{"compound": "trigonal sodium holmium fluoride", "space_group": "P3", "method": "r2SCAN+rVV10", "remark": "4f moments left out", "net magnetization [μB per atom]": 0.0}
{"compound": "tetragonal As₂FeMn₂Mo", "space_group": "P-4m2", "method": "r²SCAN", "energy of antiparallel relative to parallel spins with identical cell and atomic positions [meV per magnetic atom]": -76.8, "shift in FM stabilisation energy relative to antiparallel order for each 1% of volume expansion [meV per magnetic atom]": 0.17, "relative volume difference between parallel and antiparallel spin alignments (parallel minus antiparallel) [%]": 0.07, "local moment size ratio mFM/m_AFM": 1.01}
{"compound": "RbLi2SbS4", "space_group": "I-42m", "method": "DD-r2SCANH with spin-orbit coupling", "Eg^dir − Eg (DD-r2SCANH) [eV]": 0.00}
{"compound": "monoclinic B₄La₄Rh₇", "space_group": "Cm", "method": "PBE", "ρ [g/cm³]": 8.27, "ΔE vs. competing phases [meV/atom]": 141, "cohesive energy per atom [eV atom⁻¹]": 6.02, "Fermi-level density of states [per eV per atom]": 0.46}
{"compound": "trigonal I₄MnTi", "space_group": "P-3m1", "system": "double counting: following, kelvin: 300", "method": "PBEsol+DMFT at 300 K, paramagnetic", "paramagnetic DMFT band gap [eV]": 1.1, "maximum single-axis long-lived local moment of the paramagnetic phase from DMFT [Bohr magnetons]": 4.9, "largest DMFT instantaneous on-site magnetic moment (z component) [Bohr magnetons]": 4.88}
{"compound": "monoclinic Li₂O₃Pd", "space_group": "C2/m", "method": "r²SCAN", "ρ [g/cm³]": 5.18, "ΔE vs. competing phases [meV/atom]": -82, "cohesive energy per atom [eV atom⁻¹]": 4.07}
{"compound": "monoclinic AuF₆FeRb₂", "space_group": "C2/m", "method": "r2SCAN+U", "V/N [Å³/atom]": 17}
{"compound": "monoclinic LaMnOTe", "space_group": "P2₁/m", "method": "r2SCAN+rVV10", "V/N [Å³/atom]": 21}
{"compound": "Ba3Gd2WO9", "space_group": "P-3m1", "method": "r2SCAN+U", "theoretical band-gap energy [eV]": 2.7}
{"compound": "trigonal cesium silver bismuth chloride", "space_group": "P-3m1", "method": "r2SCAN+rVV10", "theoretical band-gap energy [eV]": 3.4, "measured": "Cs2AgBiCl6 (elpasolite (double perovskite), Fm-3m): band gap 2.77 eV (powder, indirect)"}
{"compound": "hexagonal cobalt(II) telluride", "space_group": "P6₃/mmc", "method": "PBEsol", "V/N [Å³/atom]": 17}
{"compound": "triclinic C₃Na₂O₆", "space_group": "P-1", "method": "PBE0", "V/N [Å³/atom]": 13}